Calculations on a Ta substitutional in diamond cubic Si (Fd-3m, cubic) (charge 0, spin 1/2, about D2d symmetry, nucleus: Si with 4 Si at 2.35 to 2.36 Å, 5.98 Å from the atom with the most spin, mean of 8 alike) with PBEsol on HSE06 geometries yield an atomic spin population (Voronoi partitioning) of 0.005 electrons. Calculations on the complex formed by a substitutional B impurity at the C site and a substitutional B impurity at the C site in 4H-SiC (P63mc, hexagonal) (4H polytype, charge +1, spin 1/2, on the quasi-cubic site of C and the quasi-cubic site of C, about C1 symmetry, nucleus: Si with 3 C at 1.88 to 1.89 Å and 1 B at 1.95 Å, 3.46 Å from the atom with the most spin) with DFT-HSE06 (remark: probably depends on the cell's size) yield an atomic spin population (Voronoi partitioning) of 0.013 electrons, a s-projected spin magnetization within the atom's PAW sphere of -0.001 electrons, a p-orbital spin population in the atom's PAW sphere of 0.007 electrons and a d contribution to the site's PAW-sphere spin magnetisation of 0.006 electrons.